Simulation summary

Within SevenNet-0+D3(BJ) (machine-learned potential), Cs2MgCoAg2S4 (C222) is found to have an E_f of -0.80 eV per atom.
Within DFT (PBEsol), Cu2GaMn (P4/mmm) is found to have an E_f of -0.07 eV per atom.
Within TPSS, wolframite-type GaNbO4 (remark: doubtful: it includes the strain energy of another functional's geometry) is found to have an E_f of -2.37 eV per atom.
Within vdW-DF3-opt2, C18H10S2 (P21/c) is found to have an E_f of 0.02 eV per atom.
Within DFT-LDA, ZrPtSe4 (P2/m) (remark: doubtful: it includes the strain energy of another functional's geometry) is found to have an E_f of -0.76 eV per atom.
B2W (R-3m) was studied in DFT (r2SCAN), where its E_f equals -0.35 eV per atom.
Within DFT-LDA, Ruddlesden-Popper Ba2O4Zr is found to have an E_f of -3.45 eV per atom.
AgKO2 (Cmcm) was studied in DFT (r2SCAN), where its E_f equals -0.82 eV per atom.
Within MS-B86bl, Sn2Ge3Te5 (Immm) is found to have an E_f of -0.13 eV per atom.
AlAs4Ga6P3 (Imm2) was studied in vdW-DF (remark: doubtful: it includes the strain energy of another functional's geometry), where its E_f equals -0.38 eV per atom.
C2GeSi2Sn (I-4m2) was studied in vdW-DF-cx (remark: doubtful: it includes the strain energy of another functional's geometry), where its E_f equals 0.48 eV per atom.
Co6NiSn2Ta2 (P3m1) was studied in MACE-MPA-0 (machine-learned potential), where its E_f equals -0.01 eV per atom.
Within DFT (r2SCAN), Co2CuIn (P4/mmm) is found to have an E_f of 0.16 eV per atom.
Within DFT (PBEsol), Co2Fe3NiPt6 (Amm2) is found to have an E_f of -0.15 eV per atom.
Mn2Ni5Sb (I4/mmm) was studied in DFT (PBEsol), where its E_f equals -0.15 eV per atom.
Within DFT (r2SCAN), CoRuW (P63/mmc) is found to have an E_f of 0.07 eV per atom.